DFT results

When monoclinic As2Te3 (temperature: 300) is calculated with Boltzmann equation in PET-MAD, on a structure that the potential relaxed and DFT didn't, the coherence fraction κ_C/κ_L at 300 K (MLIP, BTE) is 6.40 %, the 4-phonon scattering normalised by total scattering for heat-transporting modes at 300 K (phonon Boltzmann equation, MLFF) is 9.9 %, the Λ_50 at 300 K (phonon BTE, MLIP) is 10.9 nm, the κ_lat (a axis, 300 K, MLIP-BTE) is 0.41 W/(m·K), the κ_ph,b (300 K, MLIP + BTE) is 2.93 W/(m·K) and the lattice thermal conductivity along [001] at 300 K obtained by solving the BTE with MLIP force constants is 0.62 W/(m·K). In experiments on As2Te3 (C2/m), the thermal conductivity is 2.5 W/(m K) (300 K, lattice part).